Computed values

r²SCAN predicts that pyrochlore Lu2O7Ti2 (under 6 GPa) (remark: without LO-TO splitting) has a highest Γ-point phonon frequency of 829 cm⁻¹.